amorphous SiO2 with 4.1 OH/nm², MoCl5 adsorbed on a full inhibitor layer of methanesulfonic acid (bound by MeSO3H + OH* → CH3SO3* + H2O; 3.4 per nm²), 1.45 nm² supercell, gas pressure 10 Pa by transition-state theory on r2SCAN+rVV10 (remark: not checked against measurements; one patch of a glass that a learned potential made; the slab has a lower form; with estimated vibrations) => log10 of the equilibrium fractional coverage by the intact molecule at 400 °C, ignoring reactions -8.1
bare Ru(0001) surface, (benzene)(1,3-cyclohexadiene)ruthenium adsorbed on a full inhibitor layer of acetylacetone (enol) (bound by Hacac → C5H7O2* + ½ H2; 2.5 per nm²), 1.57 nm² supercell, gas pressure 10 Pa by transition-state theory on optB88-vdW//r2SCAN+rVV10 (remark: not checked against measurements; with estimated vibrations) => log10 of the equilibrium fractional coverage by the intact molecule at 250 °C, ignoring reactions -5.0